First-principles data

Compound & Symmetry & Case & Functional & Result \\
\hline
zincblende gallium monoarsenide & - & vacancy–nitrogen defect pair (V_Ga–N_As), charge -2, spin 1/2, about C1 symmetry, nucleus: As with 4 Ga at 2.45 to 2.50 Å, 7.71 Å from the atom with the most spin & DFT-HSE06 & quadrupole coupling eQVzz/h of ⁷⁵As 12.6 MHz; field-gradient asymmetry η 0.86; net spin on the atom (in its Voronoi cell) 0.035 electrons; net s spin on the atom (in its PAW sphere) 0.001 electrons; net p spin on the atom (in its PAW sphere) 0.020 electrons \\
α-quartz SiO2 & P3221 & As on Si's site next to C on O's site, charge 0, spin 1/2, about C1 symmetry, nucleus: As with 2 O at 1.79 to 1.80 Å and 1 C at 1.89 Å, part of the defect, 1.89 Å from the atom with the most spin & DFT-HSE06 & quadrupole coupling eQVzz/h of ⁷⁵As -301 MHz; field-gradient asymmetry η 0.29; net spin on the atom (in its Voronoi cell) 0.020 electrons; net s spin on the atom (in its PAW sphere) -0.001 electrons; net p spin on the atom (in its PAW sphere) -0.012 electrons; net d spin on the atom (in its PAW sphere) 0.010 electrons \\